formula  symmetry  method  G_Hill [GPa]  Young's modulus (Voigt–Reuss–Hill average) [GPa]  Poisson's ratio (Voigt–Reuss–Hill average)  isotropic aggregate V_P [km/s]  isotropic aggregate V_S [km/s]  Debye temperature Θ_D from the average sound velocity [K]
Co4Ir2MoTi  Amm2, no. 38  SevenNet-0 (machine-learned potential)  53.49  148.2  0.385  4.792  2.073  298.5